NaAlO2 (Pna21): calculated and measured properties

### Formation energy
| source | value | notes |
|---|---|---|
| r2SCANh | -2.833 eV/atom | calculated |
| the RPA on formation and cohesion (on PBEsol's orbitals) | -2.84 eV/atom | calculated |
| r²SCAN | -2.814 eV/atom | calculated |
| PBEsol | -2.595 eV/atom | calculated |
| PBE | -2.563 eV/atom | calculated |
| HSE06 | -2.673 eV/atom | calculated |
| r2SCAN+rVV10 | -2.841 eV/atom | calculated |
| expt. | -273 kcal/mol, or -2.96 eV/atom | formation enthalpy, 298 K |
| expt. | -1136 kJ/mol, or -2.9434 eV/atom | formation enthalpy, 298 K |
| expt. | -1133.1 kJ/mol, or -2.9359 eV/atom | formation enthalpy, 298 K |
| expt. | -1137.3 kJ/mol, or -2.9468 eV/atom | formation enthalpy, 298 K |

### Density
| source | value | notes |
|---|---|---|
| PBEsol | 2.75 g/cm³ | calculated |
| r2SCAN+rVV10 | 2.8 g/cm³ | calculated |
| r2SCANh | 2.79 g/cm³ | calculated |
| PBE | 2.654 g/cm³ | calculated |
| r²SCAN | 2.77 g/cm³ | calculated |
| HSE06 | 2.76 g/cm³ | calculated |
| expt. | 2.693 g/cm³ | β |
| expt. | 2.74 g/cm³ | β |